Task: estimate the r2SCAN meta-GGA result for ScZr2C3 (C2/m, No. 12).
Answer: bulk modulus 147 GPa

Task: estimate the the Boltzmann equation for a metal (r²SCAN, scaled by Ziman's formula, with PBEsol's spin-orbit correction) result for Ta3NbC4 (Pm-3m) (spin-orbit: if heavy).
Answer: phonon-limited resistivity at 77 K by Ziman's formula in r2SCAN, with any correction for spin-orbit coupling 3.28 μΩ cm